First-principles data

AlMe3 adsorbed on Pt(111), with a quarter layer of O in fcc hollows (2×2) (coverage 0.94 per nm², intact) was studied in r²SCAN+rVV10 (remark: at best metastable, as a reacted form is lower in r2SCAN+rVV10), where its shortest bond from adsorbate Al to surface Pt equals 3.14 Å and its largest Al-C bond length change, adsorbed minus free molecule equals 0.024 Å.